First-principles data

monoclinic Cd2KCsSPo2 (Cm, monoclinic), +3.6% biaxial strain parallel to (001), zero out-of-plane strain
functional: r²SCAN
softest optical mode frequency at q = 0 (negative if unstable): 37.18 cm^-1

tetragonal ordered Cd0.25Hg0.25Zn0.5Te (I-4, tetragonal)
functional: LDA
softest optical mode frequency at q = 0 (negative if unstable): 35.03 cm^-1

orthorhombic Al6FeMn3 (Amm2, orthorhombic)
functional: r²SCAN
remark: doubtful: it relaxed to a cell whose proportions differ from the given one's by over 8%
electronic DOS in a window of about ±0.4 eV centered on the Fermi energy: 0.467 states/eV per atom
spin polarization near EF: -33.13 %
isotropic shear modulus μ (Hill approximation): 39.67 GPa
polycrystalline Young's modulus (Hill): 106.2 GPa
highest Γ-point phonon frequency of the simulation cell: 363.0 cm^-1
maximum spin magnetic moment on a single atom: 3.165 Bohr magnetons

rhombohedral ordered Ga0.5Al0.5P0.5Sb0.5 (R3m, rhombohedral)
functional: r²SCAN
lattice parameter a: 4.098 Å
c lattice constant: 20.20 Å
volumetric mass density: 4.230 g/cm³
mean nearest-neighbour distance: 2.444 Å

trigonal GaCuAu (P3m1, trigonal)
functional: r²SCAN
electronic DOS in a window of about ±0.2 eV centered on the Fermi energy: 0.284 states/eV per atom
mean magnitude of the group velocity on the Fermi surface: 9.456 10⁵ m/s
direction-averaged ωp: 7.460 eV
ωp (basal plane): 7.920 eV
c-axis Drude plasma frequency: 6.440 eV
orientation-averaged ρλ product: 9.915 10⁻¹⁶ Ω m²

orthorhombic ordered Cd0.25Zn0.25Hg0.5S0.25Te0.75 (Amm2, orthorhombic), -1.6% biaxial strain parallel to (001)
functional: GGA-PBEsol
strain energy per atom: 2.334 meV per atom
⟨σ∥⟩ (tension positive): -0.781 GPa

Cs2SeF2Br3Cl (Fmm2)
functional: PET-MAD-S 1.6 (machine-learned potential)
highest Γ-point phonon frequency of the simulation cell: 434.9 cm^-1

rhombohedral In5N2P2As (R3m, rhombohedral)
functional: r²SCAN
remark: without LO-TO splitting
highest optical phonon frequency at Γ: 526 cm^-1